{"compound": "Hg3Mo3Te2Se4", "space_group": "P321, trigonal", "system": "treated as non-magnetic", "method": "r²SCAN+rVV10", "formation energy [eV atom⁻¹]": -0.4}
{"compound": "intermetallic NaSn5", "space_group": "Pmmm, orthorhombic", "method": "r2SCAN", "mean atomic volume [Å³ per atom]": 27}
{"compound": "Rb2ThBr6 (rubidium thorium bromide)", "space_group": "P2_1/c, monoclinic", "method": "r²SCAN+rVV10", "total magnetic moment per atom [μB/atom]": 0.0}
{"compound": "BaZnPF", "space_group": "P4/nmm, tetragonal", "method": "HSE06", "calculated direct gap E_g^dir [eV]": 1.24, "density ρ [g/cm3]": 5.11, "decomposition energy (negative if stable) [meV per atom]": -8}
{"compound": "ZnSb2 (zinc antimonide)", "space_group": "P4_32_12, tetragonal", "method": "HSE06", "calculated band gap [eV]": 0.7}
{"compound": "CaC6 (calcium carbide)", "space_group": "P6/mmm, hexagonal", "method": "isotropic Eliashberg theory in PBEsol", "superconducting critical temperature T_c from the isotropic Eliashberg equations [K]": 14.7, "observed": "CaC6 (R-3m): superconducting temperature = 11.5 K"}
{"compound": "MoPt2-type VPt2", "method": "r2SCAN", "density ρ [g/cm3]": 16.95, "total DOS at the Fermi energy [per eV per atom]": 0.65}
{"compound": "Ca2ReH6", "space_group": "Fm-3m", "method": "r2SCAN", "formation energy [eV atom⁻¹]": -0.5}